compound; system; theory; remark; result
bare Mo(110) surface; reaction MoCp2H2 → MoH(C5H5)2* + H* (MoCp2H2 = bis(cyclopentadienyl)dihydridomolybdenum), surface cell area 1.12 nm²; RPBE//r²SCAN+rVV10; "r2SCAN+rVV10 missed its lab check on barriers; a lower path may exist; the adsorbed molecule has a nearly broken bond; the saddle may be that of another motion"; activation barrier relative to the adsorbed state 0.28 eV
SiO2(101) (α-cristobalite, OCH3 coverage 4.9 nm⁻²); reaction OMe* + SiMe3(NMe2) → NMe2* + SiMe3(OMe) (SiMe3(NMe2) = (dimethylamino)trimethylsilane), surface cell area 1.63 nm²; rev-vdW-DF2//r²SCAN+rVV10; "r2SCAN+rVV10 missed its lab check on barriers; a lower, reacted state exists"; activation barrier relative to the adsorbed state 1.84 eV
a-Al2O3 with an OH site density of 7.2 sites/nm²; "reaction C3H9OSi* + H2 → C3H10OSi + H* at a full inhibitor layer of (diethylamino)trimethylsilane (bound by SiMe3(NEt2) + H* → SiC3H9* + C4H11N; 2.7 per nm²), surface cell area 1.11 nm²"; ωB97M-V//r²SCAN+rVV10; "r2SCAN+rVV10 missed its lab check on layers' densities and losses; one patch of a glass that a learned potential made; the slab has a lower form"; "activation barrier relative to the adsorbed state 1.74 eV; transition-state energy referenced to the reactants at infinite separation 1.67 eV; ΔE_rxn (separated reactants → adsorbed products) 0.92 eV; reaction energy between isolated reactants and isolated products 2.29 eV; E_des of the gaseous product 1.38 eV"
Cl/Si(100)-(2×1) at one Cl per dimer atom; reaction SnCl4 → SnCl3* + Cl* (opening one of the surface's Si-Si bonds), surface cell area 1.18 nm²; rev-vdW-DF2//r²SCAN+rVV10; "r2SCAN+rVV10 missed its lab check on barriers; a lower path may exist; its electronic state is in doubt"; "activation barrier relative to the adsorbed state 2.05 eV; transition-state energy referenced to the reactants at infinite separation 1.76 eV"
GaN(10-10), with one F on each top Ga and one H on each top N; etch step *NH + HCl(g) → Cl (on 1 Ga) + *NH-H (HCl splitting its H-Cl bond), 0.99 nm² cell; RPBE//r²SCAN+rVV10; not checked against measurements; "E_a (from the adsorbed state) 2.19 eV; ΔE‡ measured from the separated reactants 2.15 eV; reverse activation energy 0.47 eV"
amorphous HfO2 with 6.7 OH per nm²; "reaction C5HF6O2* + H* → Hhfac at a full inhibitor layer of hexafluoroacetylacetone (enol) (bound by Hhfac + OH* → C5HO2F6* + H2O; 2.5 per nm²), 1.19 nm² cell"; HSE06-D3(BJ)//r²SCAN+rVV10; "r2SCAN+rVV10 missed its lab check on layers' densities and losses; one patch of a glass that a learned potential made"; "reaction barrier 1.72 eV; reaction energy excluding product desorption 1.70 eV; ΔE_rxn to the separated products 2.05 eV; E_des of the gaseous product 0.35 eV"
clean TiN(100); reaction phenol → C6H5O* + H* (by C-H scission, on the surface's metal atoms), surface cell area 1.16 nm²; optB88-vdW//r²SCAN+rVV10; r2SCAN+rVV10 missed its lab check on barriers; "activation barrier relative to the adsorbed state 1.55 eV; transition-state energy referenced to the reactants at infinite separation 0.48 eV"
otherwise clean Si(001)-2×1 with one As atom replacing the atom at the nearest equivalent top site not bonded to the site; reaction Cl* + H* → HCl(g) (recombinative desorption) at neighbouring atoms of two dimers in one row (Si-Cl and Si-H), 2.36 nm² supercell; HSE06-D3(BJ)//r²SCAN+rVV10; "r2SCAN+rVV10 missed its lab check on barriers; a lower path may exist; no saddle was found"; activation energy E_a 2.75 eV
β-Si3N4(0001) with a mixed termination of 6.0 NH2 nm⁻² and 6.0 NH nm⁻²; etch step (*N)2(*NH)Si(OH) + HCOOH(g) → (*N)(*NH)Si(OCHO)(OH) + *NH (HCOOH breaking the Si-N back bond (to *N)), cell area 1.50 nm²; r²SCAN+rVV10; "this method missed its lab check on barriers; a higher saddle may lie on the way"; "E_a (from the adsorbed state) 1.83 eV; ΔE‡ measured from the separated reactants 1.08 eV; activation energy E_a of the reverse reaction from an intermediate 0.15 eV; largest energy rise from any state to a later one on the reaction profile (overall barrier) 1.83 eV"
bare Cu(111) surface; reaction HfCp2Me2 → Hf(C5H5)Me2* + C5H5* (HfCp2Me2 = bis(cyclopentadienyl)dimethylhafnium), surface cell area 0.88 nm²; r²SCAN+rVV10; "this method missed its lab check on barriers; crowded by its periodic images"; "activation barrier relative to the adsorbed state 1.16 eV; transition-state energy referenced to the reactants at infinite separation 0.23 eV"
Mo(CO)5* on a-Ta2O5 (4.7 OH/nm², formed via Mo(CO)6 → Mo(CO)5* + CO); reaction Mo(CO)5* + H2 → Mo(CO)4(H2)* + CO, surface cell area 1.27 nm²; rev-vdW-DF2//r²SCAN+rVV10; "not checked against measurements; one patch of a glass that a learned potential made; the adsorbed and transition states count from slightly different forms of the surface; the ligand could probably leave far faster unaided; the reference surface relaxed to a lower form; the saddle may be that of another motion; the slab has a lower form"; activation barrier relative to the adsorbed state 1.08 eV
2×1-reconstructed clean Ge(001); reaction PH3(g) → PH2* + H* (dissociative adsorption) at the two atoms of one dimer (bare Ge and bare Ge), 2.56 nm² supercell; HSE06-D3(BJ)//r²SCAN+rVV10; r2SCAN+rVV10 missed its lab check on barriers; "E_a from the adsorbed state 0.97 eV; apparent barrier referenced to separated reactants -0.16 eV; reverse activation energy 1.45 eV"
AlN(10-10), with one NH2 on each top Al and one H on each top N; "reaction N-AlCl2* + N2H4 → N-AlCl(NHNH2)* + HCl (co-reactant's ligand exchange; following N-H* + AlCl3 → N-AlCl2* + HCl; the grafted Al is bonded to one N and two NH2 of the surface), 0.93 nm² cell"; HSE06-D3(BJ)//r²SCAN+rVV10; "r2SCAN+rVV10 missed its lab check on barriers; a higher saddle may lie on the way"; "E_a from the adsorbed state 0.95 eV; apparent barrier referenced to separated reactants 0.28 eV; ΔE‡_rev (referenced to an intermediate) 0.71 eV; overall energy barrier including desorption (largest rise from any state to a later one) 2.03 eV"
InF3(01-12); ligand transfer F* + HCl → Cl* + HF, which hands Cl to a top In atom (originally bonded to 6 F), 1.17 nm² cell; r²SCAN+rVV10; this method missed its lab check on barriers; "E_a from the adsorbed state 0.07 eV; energy of the TS referenced to the separated reactants -0.33 eV; reverse activation barrier relative to the adsorbed products 0.73 eV; overall barrier including desorption (largest rise from any state to a later one) 0.74 eV"
hydroxylated wurtzite ZnO(0001) (5.6 bridging OH nm⁻²); "reaction O-ZnEt* + O3 → O-Zn(OOOEt)* (oxidant's insertion; following O-H* + ZnEt2 → O-ZnEt* + C2H6; the grafted Zn is bonded to one O and one OH of the surface), 1.08 nm² supercell"; HSE06-D3(BJ)//r²SCAN+rVV10; "not checked against measurements; an electron probably moves on adsorption; its electronic state is in doubt; one determinant describes ozone poorly; the polar slab has an unscreened field; the surface has already gained unpaired spins"; E_a from the adsorbed state 0.15 eV
Si(001)-(2×1):H; "reaction BCl3(g) + H* → BCl2* + HCl(g) (exchange with a surface group; the two bonds swap partners) at a surface Ge atom next to Ge, 2.36 nm² supercell"; RPBE//r²SCAN+rVV10; not checked against measurements; "E_a from the adsorbed state 1.64 eV; apparent barrier referenced to separated reactants 1.84 eV; E_a,rev (from adsorbed products) 0.75 eV; overall energy barrier including desorption (largest rise from any state to a later one) 1.84 eV"